Computed values

a-SiO2 surface, OH coverage 4.1 nm⁻², etch step (*O)3SiF + HF(g) + H2O(g) → (*O)2SiF2 + *OH + H2O(g) (HF breaking the Si-O back bond, with H2O as the proton's relay), at a site where one Si atom starts bonded to F at 1.58, O at 1.60, O at 1.61, O at 1.63 Å, 1.45 nm² cell by r2SCAN+rVV10 (remark: one patch of a glass that a learned potential made; one site of one small amorphous model; the reference surface relaxed to a lower form; the surface is metastable, as it has a lower form) => Bader charge of the reacting Si atom in the activated complex 3.37 e, Bader charge of the reacting F atom in the activated complex -0.84 e